Computed values

According to r2SCAN meta-GGA, the (021) orthorhombic AlMgB4 surface (Cmmm) has a surface energy of 1.88 J/m².
According to r2SCAN meta-GGA, the (001) monoclinic GaLa2Ge2 surface (C2/m) has a surface energy of 0.81 J/m².
At the r2SCAN meta-GGA level, the (110) tetragonal InMg2SbN4 surface (I-42m) (remark: may be polar) shows a surface energy of 1.96 J/m².
According to r2SCAN meta-GGA, the (11-22) trigonal BiSn5Rh6 surface (P31m) has a surface energy of 1.39 J/m².
According to r2SCAN meta-GGA, the (10-11) γ-MoC surface has a surface energy of 3.52 J/m².
According to r2SCAN meta-GGA, the (010) orthorhombic In2Zn4As3I5 surface (Pmm2) (same facet, different termination) (remark: may be polar) has a surface energy of 0.50 J/m².
According to r2SCAN meta-GGA, the (110) cubic PdSi64 surface (P-43m) (remark: may be polar) has a surface energy of 1.64 J/m².
At the r2SCAN meta-GGA level, the (110) surface of InGaAsP (I212121) shows a surface energy of 0.71 J/m².
At the r2SCAN meta-GGA level, the (121) orthorhombic MnCaB4 surface (Pbam) shows a surface energy of 2.20 J/m².
At the r2SCAN meta-GGA level, the (0001) MAX-phase GaTa2C surface shows a surface energy of 2.48 J/m².
According to r²SCAN+rVV10, the (01-18) surface of VO(OH) (R3m) has a surface energy of 1.12 J/m².
According to r²SCAN+D4, the (11-1) monoclinic HfPt4S6 surface (C2/m) has a surface energy of 0.73 J/m².